First-principles data

DFT (PBE) predicts that monoclinic MnTe₂O₆ [#14] has a mean atomic volume of 15 A^3/atom.
r2SCAN+rVV10 gives TlLuF6 [P-6] a formation energy per atom of -3.2 eV/atom.
r2SCAN meta-GGA predicts that tetragonal RuBaSbF [#129] has a net magnetization of 0.0 μ_B/atom.
r2SCAN+U gives SrMnCl5 [Pmmm] a crystallographic density Dx of 2.33 g/cm3 and an E_compound − E_competing phases of 127 meV atom⁻¹.